{"formula": "UCo3", "sg": "R-3m", "case": "Nb substituting for U (20-fold site), 11.1% Nb", "xc": "GGA-PBEsol", "DOS near EF (about ±0.4 eV) [states/eV per atom]": 1.545}
{"formula": "trigonal Mo3TaSe7Te", "sg": "P3m1, trigonal", "case": "neutral vacancy on the Se sublattice (V_Se) (site 2 of 7), 36-atom simulation cell", "xc": "HSE", "DOS near EF (about ±0.4 eV) [states/eV per atom]": 0.111}
{"formula": "Y5Co2Pt", "sg": "Fmmm", "case": "Zn substituting for Co, 1 in 8", "xc": "optB88-vdW", "DOS near EF (about ±0.4 eV) [states/eV per atom]": 1.018}
{"formula": "hexagonal Ni2Ge (dinickel germanide)", "sg": "P-62m, hexagonal", "case": "neutral vacancy on the Ni sublattice (V_Ni) (12-fold site), 27-atom simulation cell", "xc": "r²SCAN", "DOS near EF (about ±0.4 eV) [states/eV per atom]": 0.441}
{"formula": "monoclinic BiSc4AsSe2", "sg": "P2/m, monoclinic", "case": "Se-site P (P_Se) (site 2 of 2), on 1 of 8 sublattice sites", "xc": "HSE12", "DOS near EF (about ±0.4 eV) [states/eV per atom]": 0.304}
{"formula": "Y3NiIn3Si2", "sg": "P31m", "case": "neutral Si interstitial, 27-atom cell", "xc": "DFT-LDA", "DOS near EF (about ±0.4 eV) [states/eV per atom]": 0.482}
{"formula": "hexagonal ordered ScSe0.5S0.5", "sg": "P6_3/mmc, hexagonal", "case": "neutral vacancy on the Sc sublattice (V_Sc), 32-atom simulation cell", "xc": "GGA-PBEsol", "remark": "doubtful: the average over energy may be far from the value at the Fermi level itself, and can even change the other way", "DOS near EF (about ±0.4 eV) [states/eV per atom]": 0.391}
{"formula": "orthorhombic IrTa", "sg": "Pmma, orthorhombic", "case": "Ir-site Ti (Ti_Ir) (site 1 of 2), on 1 of 12 sublattice sites", "xc": "HSE", "DOS near EF (about ±0.4 eV) [states/eV per atom]": 0.611}
{"formula": "orthorhombic Rh4MgSr2As3", "sg": "C222, orthorhombic", "case": "Rh-site Au (Au_Rh) (site 2 of 3), on 1 of 12 sublattice sites", "xc": "TM", "DOS near EF (about ±0.4 eV) [states/eV per atom]": 0.590}
{"formula": "Hf2Si", "sg": "I4/mcm", "case": "Na substituting for Hf, 1 in 16", "xc": "GGA-PBEsol", "DOS near EF (about ±0.4 eV) [states/eV per atom]": 0.629}
{"formula": "Ni2AlO4", "sg": "I41/amd", "case": "Si substituting for Al, 1 in 4", "xc": "r²SCAN+rVV10", "DOS near EF (about ±0.4 eV) [states/eV per atom]": 0.399, "spin polarisation in the vicinity of the Fermi level [%]": 76.65, "total spin moment per cell [μB]": 13, "maximum atom-resolved spin moment [μB]": 1.454}
{"formula": "Zr2NbSe6", "case": "Te substituting for Se (next to 1 Nb and 2 Zr) in a sheet, 1 in 18", "xc": "GGA-PBEsol", "DOS near EF (about ±0.4 eV) [states/eV per atom]": 0.445}
{"formula": "ZrIr5P", "sg": "P4/mmm", "case": "Hf substituting for Zr, 1 in 4", "xc": "SG4", "DOS near EF (about ±0.4 eV) [states/eV per atom]": 0.606}
{"formula": "orthorhombic Au3SbBi2", "sg": "Cmcm, orthorhombic", "xc": "BEEF-vdW", "DOS near EF (about ±0.4 eV) [states/eV per atom]": 0.434}
{"formula": "monoclinic CoFe3P4", "sg": "Pm, monoclinic", "case": "neutral vacancy on the P sublattice (V_P) (site 4 of 4), 32-atom simulation cell", "xc": "MGGAC", "remark": "doubtful", "DOS near EF (about ±0.4 eV) [states/eV per atom]": 0.398, "spin polarisation in the vicinity of the Fermi level [%]": -33.43, "total spin moment per cell [μB]": 8.351, "maximum atom-resolved spin moment [μB]": 1.671}
{"formula": "monoclinic Pt3CoTi4Si4", "sg": "Pm, monoclinic", "case": "Pt-site Ni (Ni_Pt) (site 2 of 3), on 1 of 6 sublattice sites", "xc": "DFT-LDA", "DOS near EF (about ±0.4 eV) [states/eV per atom]": 0.604}
{"formula": "tetragonal Ir23PdTa8", "sg": "P4/mmm, tetragonal", "xc": "r²SCAN+SOC", "DOS near EF (about ±0.4 eV) [states/eV per atom]": 0.368}
{"formula": "CsCl-type rhodium aluminide", "case": "Al-site Mo (Mo_Al), on 1 of 16 sublattice sites", "xc": "GGA-PBEsol", "DOS near EF (about ±0.4 eV) [states/eV per atom]": 0.501, "spin polarisation in the vicinity of the Fermi level [%]": 16.55, "maximum atom-resolved spin moment [μB]": 1.041}
{"formula": "tetragonal Ga4InZn3Ca2", "sg": "P-4m2, tetragonal", "case": "neutral H interstitial defect (H_i), 30-atom simulation cell", "xc": "HSE", "DOS near EF (about ±0.4 eV) [states/eV per atom]": 0.244}
{"formula": "cubic NbO (niobium monoxide)", "sg": "Pm-3m, cubic", "xc": "EV93", "DOS near EF (about ±0.4 eV) [states/eV per atom]": 0.388}
{"formula": "tetragonal AlGa2ZnBa", "sg": "I-4m2, tetragonal", "case": "neutral Al antisite on the Ga site (Al_Ga), 25-atom simulation cell", "xc": "HSE", "DOS near EF (about ±0.4 eV) [states/eV per atom]": 0.286}
{"formula": "NiAs-type aluminum phosphide", "case": "P-site Se (Se_P), on 1 of 18 sublattice sites", "xc": "GGA-PBEsol", "remark": "doubtful", "DOS near EF (about ±0.4 eV) [states/eV per atom]": 0.100}
{"formula": "tetragonal CuAuCa2", "sg": "P4/mmm, tetragonal", "case": "Cu-site Zn (Zn_Cu), on 1 of 8 sublattice sites", "xc": "r²SCAN+SOC", "DOS near EF (about ±0.4 eV) [states/eV per atom]": 0.594}
{"formula": "tetragonal La8Ge5As", "sg": "I-4, tetragonal", "xc": "r²SCAN+SOC", "DOS near EF (about ±0.4 eV) [states/eV per atom]": 0.631}